First-principles data

Compound & System & Method & Remark & Result \\
\hline
amorphous InGaZnO4 (cooled at 3 K/ps) & O atom (neighbours In at 2.06 Å (which has 6 O), In at 2.07 Å (5 O), In at 2.09 Å (5 O)), defect-free, quenched sample 2, 1 eV broadening, energy scale calibrated to ZnO's measured peak & r2SCAN with a full core hole & not checked against measurements; a learned potential made the glass & O K-edge XANES peak height (absolute cross section, peak 1 of 5) 0.75 Mb; O K-edge XANES peak height (absolute cross section, 2nd of 5 peaks) 0.88 Mb; O K-edge absorption cross section at the 3rd of 5 peaks 0.90 Mb; O K-edge NEXAFS peak height (absolute cross section, 4th of 5 peaks) 0.47 Mb; O K-edge NEXAFS peak height (absolute cross section, 5th of 5 peaks) 0.37 Mb \\
In-Ga-Zn oxide (amorphous, 1:2:1 metal atomic ratio) & O atom (neighbours Ga at 2.00 Å (which has 5 O), Zn at 2.09 Å (4 O), Ga at 2.10 Å (5 O), In at 2.10 Å (5 O)), sample 1, generated by quenching, no defect introduced, smeared by 1 eV, energy axis anchored to the peak position measured for ZnO & r2SCAN with a full core hole & not checked against measurements; a learned potential made the glass & O K-edge XANES peak height (absolute cross section, peak 1 of 3) 1.10 Mb; O K-edge XANES peak height (absolute cross section, 2nd of 3 peaks) 0.59 Mb; O K-edge absorption cross section at the 3rd of 3 peaks 0.95 Mb \\